DFT results

InGaAlP3 (P3m1), (11-20) surface, 4.0 Å film / HSE03 / computed energy band gap 2.49 eV
SnGeSeTe (R3m), (11-20) slab, 4.2 Å film / GGA-PBE / computed energy band gap 1.00 eV
Cu₃Co₂ (Immm), (0 0 1) slab, 6.3 Å film / GGA-PBEsol / average DOS within approximately ±0.2 eV of the Fermi level 1.421 states/eV per atom / degree of spin polarisation around EF -77.51 % / max. atomic spin moment ms 1.763 μB
WMoO6 (Pmn21), sheet, 1 layer / r2SCAN0 (remark: doubtful) / E_vac − E_VBM 9.86 eV
SiS₂O₆ (P2₁/c) / r²SCAN / mass density 2.855 g/cc / nearest-neighbor distance averaged over all atoms 1.569 Å / cell length a 4.774 Å / unit-cell parameter b 6.583 Å / cell parameter along the c axis 8.410 Å / angle β between the conventional lattice vectors a and c 124.1 degrees
α-germanium monotelluride, Bi dopant on a Te site, 1 in 16 / GGA-PBE (remark: doubtful) / computed ε(lowest unoccupied) − ε(highest occupied) 0.000 eV
Mo₂NbTi (Imm2), (0 1 0) slab, 8.8 Å film / LDA / average DOS within approximately ±0.2 eV of the Fermi level 1.076 states/eV per atom
ordered Ge₀.₇₅Si₀.₂₅ (P6₃mc), neutral Ge-site vacancy (next to 1 Ge and 3 Si), 32-atom cell / GGA-PBE / net spin magnetization integrated over the cell 0.094 μB / max. atomic spin moment ms 0.010 μB
TaVO₄ (I4₁md) / GGA-PBE / average DOS within approximately ±0.4 eV of the Fermi level 0.308 states/eV per atom / degree of spin polarisation around EF 98.66 % / max. atomic spin moment ms 2.017 μB
hafnium ditelluride (HfTe₂) (P-3m1), two-dimensional crystal, 1 layer / PBE+D3(BJ) / workfunction 4.70 eV
Ga₂CO (R3m) / r²SCAN / E_form -0.58 eV per atom
GaNb₆Ge (Pm-3) / GGA-PBE / mean atomic volume 17.3 A^3/atom
ordered In₀.₇₅Ga₀.₂₅P (P-43m) / CHGNet 0.3.0 (machine-learned potential) / mean atomic volume 24.5 A^3/atom
NaCl-type scandium monoselenide, (0 0 1) slab, 10.8 Å film / PET-OMat-S (machine-learned potential) / surface formation energy 0.25 J m⁻²
γ-CuTi-type AgTi, (1 1 0) slab, 6.1 Å film / MACE-MPA-0 (machine-learned potential) / surface formation energy 1.34 J m⁻²
WC-type tantalum mononitride, (11-20) slab, 7.3 Å film / GGA-PBEsol / workfunction 4.49 eV; vs lab value: TaN (phase not stated): work function 4.3 eV (film, approximate, gate metal)
elemental silver (Ag) (C2/m), (1 0 0) slab, 10.3 Å film / EAM (force field) / surface formation energy 1.08 J m⁻²; vs lab value: Ag (Fm-3m): mean surface energy 1.1 J/m²
AlInO₃ (P6₃/mmc), (10-10) slab, 8.5 Å film / r2SCAN+rVV10 / surface formation energy 1.34 J m⁻²
tin(II) fluoride (SnF₂) (Fm-3m), (1 1 1) slab, 16.7 Å film / LAK (remark: doubtful: it includes the strain energy of another functional's geometry) / surface formation energy 0.10 J m⁻²
Zn₃MgS₂Se₂ (P3m1), neutral Zn-on-Mg antisite, 32-atom cell, from the pure elements / SCAN (remark: doubtful: it includes the strain energy of another functional's geometry) / energy of formation 1.49 eV
CoFe₅Mn₂ (C2/m) / MEAM (force field) / transverse sound velocity vt of the polycrystalline aggregate 3.083 km s⁻¹ / Debye characteristic temperature from elastic data 451.7 K
SrSiN₂ (P2₁/c), (0 1 0) slab, 10.9 Å film / GGA-PBE / electron affinity χ 1.53 eV
Zr6CN5 (P2/m), neutral Zr vacancy (site 1 of 4), 24-atom cell / GGA-PBEsol / average DOS within approximately ±0.4 eV of the Fermi level 0.235 states/eV per atom
C40 TaSi2 (P6222) / GGA-PBE / cell length a 4.807 Å / cell parameter along the c axis 6.595 Å / mass density 8.948 g/cc / nearest-neighbor distance averaged over all atoms 2.583 Å / Ta–neighbour distance averaged over the 10 closest atoms 2.713 Å; vs lab value: a = 4.781 Å (hexagonal), density 9.2 g/cm³